SrPbNb2O6 (Fm-3m) by r²SCAN (remark: doubtful: the cell and its end members may not have kept one structure) => energy of mixing from PbNbO3 and SrNbO3 in the Pm-3m structure 0.291 meV/atom